Computed values

polar orthorhombic (Pca21) HfO$_2$ with Ba on 3.12% of the cation sites and compensating vacancies on 1.56% of the O sites, (111) film at +3% biaxial strain, one quasi-random Hf31BaO63 cell, single domain, axis 1 the long one and 3 along the polarization as counted from fluorite by r2SCAN+rVV10 (remark: not checked against measurements; functionals disagree widely) → piezoelectric charge constant d$_{33}$,f of a clamped film, perpendicular to the film plane -1.64 pm/V
polar orthorhombic (Pca21) HfO$_2$ with Sr on 3.12% of the cation sites and compensating vacancies on 1.56% of the O sites, (111) film at +3% biaxial strain, one quasi-random Hf31SrO63 cell, single domain, axis 1 the long one and 3 along the polarization as counted from fluorite by PBEsol (remark: not checked against measurements; functionals disagree widely) → piezoelectric charge constant d$_{33}$,f of a clamped film, perpendicular to the film plane 0.79 pm/V
polar orthorhombic (Pca21) HfO2 with Sc on 6.25% of the cation sites and compensating vacancies on 1.56% of the O sites, (111) film at 0% biaxial strain, one quasi-random Hf30Sc2O63 cell, single domain, axis 1 the long one and 3 along the polarization as counted from fluorite by LDA (remark: not checked against measurements) → piezoelectric charge constant d$_{33}$,f of a clamped film, perpendicular to the film plane -1.05 pm/V
polar orthorhombic (Pca21) Hf0.5Zr0.5O2 with Ce on 6.25% of the cation sites, (111) film at -3% biaxial strain, one quasi-random Hf15Zr15Ce2O64 cell, single domain, axis 1 the long one and 3 along the polarization as counted from fluorite by PBEsol (remark: not checked against measurements) → piezoelectric charge constant d$_{33}$,f of a clamped film, perpendicular to the film plane -5.14 pm/V
wz-AlN with a cation-site La concentration of 8.33%, (0001) film at -2% biaxial strain, one quasi-random Al44La4N48 cell, single domain by PBEsol (remark: the same calculation in r2SCAN+rVV10 missed its lab check) → piezoelectric charge constant d$_{33}$,f of a clamped film, perpendicular to the film plane 3.56 pm/V
wz-ZnO with a cation-site Mg concentration of 50%, (0001) film at -3% biaxial strain, one quasi-random Zn24Mg24O48 cell, single domain by PBEsol (remark: the same calculation in r2SCAN+rVV10 missed its lab check) → piezoelectric charge constant d$_{33}$,f of a clamped film, perpendicular to the film plane 4.28 pm/V
wz-GaN with a cation-site Sc concentration of 16.7%, (0001) film at -3% biaxial strain, one quasi-random Ga40Sc8N48 cell, single domain by r2SCAN (remark: the same calculation in r2SCAN+rVV10 missed its lab check) → piezoelectric charge constant d$_{33}$,f of a clamped film, perpendicular to the film plane 1.35 pm/V
wurtzite GaN with Ca on 8.33% of the cation sites and Hf on 8.33% of the cation sites, (0001) film at +2% biaxial strain, one quasi-random Ga40Ca4Hf4N48 cell, single domain by PBEsol (remark: the same calculation in r2SCAN+rVV10 missed its lab check) → piezoelectric charge constant d$_{33}$,f of a clamped film, perpendicular to the film plane 6.00 pm/V
wurtzite GaN with Gd on 50% of the cation sites, stress-free, one quasi-random Ga24Gd24N48 cell, single domain by PBEsol (remark: the same calculation in r2SCAN+rVV10 missed its lab check) → effective piezoelectric coefficient d33,f of a clamped film along c 13.75 pm/V
polar orthorhombic (Pca21) HfO2, (011) film at -3% biaxial strain, single domain, axis 1 the long one and 3 along the polarization as counted from fluorite by LDA (remark: not checked against measurements) → piezoelectric charge constant d$_{33}$,f of a clamped film, perpendicular to the film plane -0.45 pm/V
wurtzite AlN with Ca on 16.7% of the cation sites and Ti on 16.7% of the cation sites, (0001) film at -2% biaxial strain, one quasi-random Al32Ca8Ti8N48 cell, single domain by LDA (remark: the same calculation in r2SCAN+rVV10 missed its lab check) → piezoelectric charge constant d$_{33}$,f of a clamped film, perpendicular to the film plane 4.84 pm/V
wurtzite AlN with Mg on 8.33% of the cation sites and Ti on 8.33% of the cation sites, (0001) film at -2% biaxial strain, one quasi-random Al40Mg4Ti4N48 cell, single domain by r2SCAN+rVV10 (remark: this method missed its lab check) → piezoelectric charge constant d$_{33}$,f of a clamped film, perpendicular to the film plane 3.74 pm/V